First-principles data

When Gd6Cd8Zn15 (Fm-3m) is calculated with PBE+U, the cell length a is 13.35 Å.